DFT results

1. bare a-InGaZnO4, surface In atom (bonded to 4 O, and to O of the adsorbate; 1.2 Å below the adsorbate-free surface's top heavy atom) beside reacted hexafluoroacetylacetone (enol) (split into C5HF6O2 (on In and Zn) and H (on O)), coverage 0.86 per nm²: PBEsol ΔSCF on r2SCAN+rVV10 geometries (remark: its lab check passed, but had no case like this; one small patch, and a learned potential made the glass; its calibration, in a metal, may not carry over; other products may be lower) In 3d5/2 XPS peak position on a binding-energy scale zeroed at the adsorbate-free surface's vacuum level and calibrated with one measured line 450.74 eV
2. bixbyite-phase In2O3(111) after hydroxylation, with 3.4 OH/nm² in bridging positions, surface In atom (bonded to 5 O; 1.5 Å below the adsorbate-free surface's top heavy atom) beside the adsorbed product of the step O-H* + Hf(NEtMe)4 → O-Hf(NEtMe)3* + HNEtMe, coverage 0.56 per nm²: HSE06 ΔSCF on r2SCAN+rVV10 geometries (remark: its lab check passed, but had no case like this; its calibration, in a metal, may not carry over; the product may have lower forms; less sure, as electrons probably drifted into a level that the hole pulls down) In 3d5/2 XPS peak position on a binding-energy scale zeroed at the adsorbate-free surface's vacuum level and calibrated with one measured line 448.76 eV